Calculated properties

According to HSEsol, tetragonal NbNa$_{16}$Rb$_8$Sb$_7$Se$_{32}$ (I$\bar{4}$2m) has a calculated band gap of 2.59 eV.

At the HSE06 level, Ba3(AsO4)2 (R-3m) shows a calculated band gap of 6.37 eV.